DFT results

amorphous InGaZnO4, O atom (bonded to 1 In, 1 Ga and 1 Zn; 2.98 Å from the defect) at an O vacancy (charge 0; the missing O was bonded to 2 In, 1 Ga and 1 Zn; nearest metals Ga at 1.4 Å, In at 2.0 Å, Zn at 2.5 Å, In at 2.7 Å and Zn at 3.2 Å) | r2SCAN (remark: not checked against measurements; a learned potential made the glass; with the core hole its sign may differ) | initial-state oxygen 1s core-electron binding energy minus its mean value in the film without defects: -0.19 eV | initial-state O 1s core-level binding energy shift relative to the same atom in the defect-free structure: -0.04 eV